First-principles data

We ran HSE06 on C_O in ZnLa₂O₂ (I4/mmm) (substituted fraction x = 1/10) and found that its density of electronic states g(E) within roughly 0.4 eV on either side of the Fermi level is 0.248 states/eV per atom. When Rh₅IrMo₂ (Amm2) is calculated with r²SCAN, the density of electronic states g(E) within roughly 0.4 eV on either side of the Fermi level is 0.756 states/eV per atom.